DFT results

With SCAN+rVV10, we obtain for tetragonal LaCo2Ag [P4/mmm] (remark: doubtful: it relaxed to a cell whose proportions differ from the given one's by over 8%) an electronic density of states near the Fermi level (within about 0.2 eV) of 0.472 states/eV per atom, a mean carrier speed at the Fermi energy of 5.435 10⁵ m/s, a spin polarization P close to the Fermi level of -0.35 % and a largest single-site spin moment (m_max) of 1.681 μB. Calculations on orthorhombic zirconium disilicide [Cmmm] with LDA (VWN) yield an electronic density of states near the Fermi level (within about 0.2 eV) of 0.330 states/eV per atom. With r²SCAN, we obtain for rhombohedral CaZrBi2 [R-3m] (uniaxial [1-100] strain of +2.4%) an electronic density of states near the Fermi level (within about 0.2 eV) of 0.216 states/eV per atom, a mean carrier speed at the Fermi energy of 5.467 10⁵ m/s, a total energy per atom referenced to zero strain of 3.154 meV atom⁻¹ and a stress along the uniaxial loading direction (positive for tension) of 1.430 GPa. With rVV10, we obtain for rhombohedral Ga2Al3N3P2 [R3m] (pressure: 7.5 GPa) an electronic density of states near the Fermi level (within about 0.2 eV) of 0.093 states/eV per atom. With HSE06, we obtain for IrB [Pnma] an electronic density of states near the Fermi level (within about 0.2 eV) of 0.074 states/eV per atom. With mBEEF, we obtain for NbTiB4 [P6/mmm] (on the lattice of ZrTiB4) an electronic density of states near the Fermi level (within about 0.2 eV) of 0.276 states/eV per atom. With WC, we obtain for tetragonal Ni2AuGa [P4/mmm] (+2.4% equibiaxial strain in (001), other strain components zero) an electronic density of states near the Fermi level (within about 0.2 eV) of 0.466 states/eV per atom, a mean carrier speed at the Fermi energy of 2.198 10⁵ m/s, a total energy per atom referenced to zero strain of 16.65 meV atom⁻¹ and an average in-plane normal stress (+ tensile, − compressive) of 8.380 GPa. Calculations on tetragonal YIrNiP2 [I-4m2] with PBEsol yield an electronic density of states near the Fermi level (within about 0.2 eV) of 0.632 states/eV per atom, a VRH shear modulus G of 48.14 GPa, an isotropic Young's modulus in the Voigt–Reuss–Hill (VRH) scheme of 132.1 GPa, an elastic stiffness constant C11 of 257.4 GPa, an elastic stiffness constant C12 of 91.48 GPa and an elastic stiffness constant C13 of 147.1 GPa. With PBEsol, we obtain for rhombohedral Sc4Au3In [R-3m] an electronic density of states near the Fermi level (within about 0.2 eV) of 0.814 states/eV per atom, a VRH shear modulus G of 34.40 GPa, an isotropic Young's modulus in the Voigt–Reuss–Hill (VRH) scheme of 93.00 GPa, an elastic stiffness constant C11 of 161.4 GPa, an elastic stiffness constant C12 of 87.74 GPa and an elastic stiffness constant C13 of 66.98 GPa. With AM05, we obtain for cubic NbPtAg4 [F-43m] (same cell size and shape as NbPtCu4) an electronic density of states near the Fermi level (within about 0.2 eV) of 0.582 states/eV per atom. With PBEsol, we obtain for tetragonal TiRu2Pt2Al3 [P4mm] an electronic density of states near the Fermi level (within about 0.2 eV) of 0.306 states/eV per atom, a VRH shear modulus G of 93.66 GPa, an isotropic Young's modulus in the Voigt–Reuss–Hill (VRH) scheme of 245.3 GPa, an elastic stiffness constant C11 of 303.2 GPa, an elastic stiffness constant C12 of 198.3 GPa and an elastic stiffness constant C13 of 134.9 GPa. Calculations on orthorhombic ZrMo3CN [Imm2] with SCAN yield an electronic density of states near the Fermi level (within about 0.2 eV) of 0.466 states/eV per atom.